First-principles data

When HfRu2Si (Fm-3m, no. 225) is calculated with r2SCAN meta-GGA, the energy separation between the two highest valence bands is 0.00 eV.